DFT results

clean Ir(111), band of the scissor of CH2 bonded to C and Ir (one mode per cell) at the reacting site before the step ZnEt* → Zn* + Et* (earlier: ZnEt2 dissociates at its bond to Et), 1.0 nm² cell by r2SCAN+rVV10 (remark: such values missed their lab check in r2SCAN+rVV10; noisy force constants) → harmonic wavenumber 1425 cm-1
α-cristobalite SiO2(101) surface with 4.9 single silanol groups per nm², band of the wag of CH2 bonded to two C (mixed with the C-C stretch of CH2 bonded to two C; C-C stretch of CH bonded to two C and Ir; the lower in wavenumber of 2 such; one mode per cell) at the reacting site after the step O-H* + Ir(MeCp)(chd) → O-Ir(chd)* + MeCpH (chd = 1,3-cyclohexadiene), 1.6 nm² cell by PBEsol (remark: such values missed their lab check in r2SCAN+rVV10; the product may have lower forms) → harmonic wavenumber 1256 cm-1
2H-MoS2 (space group P63/mmc, no. 194), pair made of a Ti-for-Mo substitution and a C-for-S substitution (Ti_{Mo}–C_{S}), 2H polytype, at the measured lattice, charge 0, Cs symmetry, local vibrational mode: the 2nd highest of 3 by PBEsol → harmonic wavenumber 590 cm-1
hydroxylated α-Al2O3(0001), with 15.3 bridging OH per nm², band of the O-H stretch of weakly hydrogen-bonded OH bonded to two Al (2 modes per cell) at the reacting site before the step O-H* + (O)2MoF4* → (O)3MoF3* + HF (earlier: MoF6 binds at O-H and loses F as HF, then the grafted group loses F as HF to another O-H), 1.4 nm² cell by r2SCAN+rVV10 (remark: such values missed their lab check in r2SCAN+rVV10) → harmonic wavenumber (intensity-weighted mean) 3797 cm-1, harmonic wavenumber with D in place of H 2764 cm-1
hydroxylated (0001) face of La2O3 in the hexagonal phase with an areal density of 10.0 OH per nm², band of the antisymmetric deformation of CH3 bonded to Si (6 modes per cell) at the reacting site after the step O-H* + SiMe3(NMe2) → O-SiMe3* + HNMe2, 1.2 nm² cell by r2SCAN+rVV10 (remark: such values missed their lab check in r2SCAN+rVV10; one of several forms of this termination; the product may have lower forms) → harmonic wavenumber (intensity-weighted mean) 1443 cm-1, harmonic wavenumber with D in place of H 1042 cm-1
wurtzite GaN (space group P63mc, no. 186), pair made of a Be-for-Ga substitution and an Al-for-Ga substitution (Be_{Ga}–Al_{Ga}), charge 0, Cs symmetry, local vibrational mode: the 7th highest of 8, shared by the defect's Be and Al, in a phonon gap by r²SCAN (remark: its lab check passed, but had no case like this) → harmonic wavenumber 386 cm-1
amorphous InGaZnO4 with 6.9 OH/nm², band of the Si-O stretch of O bonded to Ga and Si (one mode per cell) at the reacting site after the step O-SiH2(NHtBu)* + H2O → O-SiH2(OH)* + tBuNH2 (earlier: SiH2(NHtBu)2 binds at O-H and loses NHtBu as tBuNH2), 1.2 nm² cell by rev-vdW-DF2 (remark: such values missed their lab check in r2SCAN+rVV10; one small patch, and a learned potential made the glass; the product may have lower forms) → harmonic wavenumber 978 cm-1
Si(110) surface with all other sites capped by H, gain peak (mostly the Si-H stretch of SiH bonded to Ge and two Si) in the infrared difference spectrum (after less before, reacting groups only, field normal to the surface, 20 cm-1 line width) of the step B2H6(g) → BH3* + BH3(g) (at two bonded surface atoms (bare Ge and bare Ge)), 1.3 nm² cell by r2SCAN+rVV10 (remark: the product may have lower forms) → harmonic wavenumber 2153 cm-1